First-principles data

compound, space group, case, theory, remark, highest zone-center phonon [cm⁻¹]
Ge₃SiO₈, #10, -, PET-OMAD-S (machine-learned potential), without LO-TO splitting, 858
InAl₃N₂As₂, #156, under 20 GPa pressure, GGA-PBEsol, without LO-TO splitting, 779
Ta6Cu3Ag, Amm2, -, GGA-PBEsol, without LO-TO splitting, 205
CuAlTe₂ (copper aluminum ditelluride), #160, uniaxial strain ε = +4.5% along [11̄00], r2SCAN meta-GGA, without LO-TO splitting, 362
ZnAl2GeO6, P-3m1, -, BEEF-vdW, doubtful; without LO-TO splitting, 893
TaNi, #129, -, HISS, without LO-TO splitting, 242
Zr₅W, #12, -, MACE-MPA-0 (machine-learned potential), without LO-TO splitting, 145
Ti₃CuAl₂, #156, -, r2SCAN meta-GGA, without LO-TO splitting, 352
Cd₄Zn₃S₆Se, #160, -, MACE-MPA-0 (machine-learned potential), without LO-TO splitting, 307
InGa₂P₃, #21, -, r2SCAN meta-GGA, without LO-TO splitting, 375
Cu2TiF6, P-31m, -, PET-MAD-S 1.6+D3(BJ) (machine-learned potential), without LO-TO splitting, 520
MgRh₅, #189, "+2% equibiaxial strain in (0001), other strain components zero", MACE-MPA-0 (machine-learned potential), without LO-TO splitting, 257
BaMoSbO₆, #149, -, r2SCAN meta-GGA, without LO-TO splitting, 695
Sn₅Si₂C, #156, -, SevenNet-0 (machine-learned potential), doubtful: it relaxed to a cell whose proportions differ from the given one's by over 8%; without LO-TO splitting, 701
LiAgTe, #67, -, GGA-PBEsol, without LO-TO splitting, 340
K₂LiScI₂Br₄, #87, biaxially strained by +1.5% in the (110) plane, r2SCAN meta-GGA, without LO-TO splitting, 266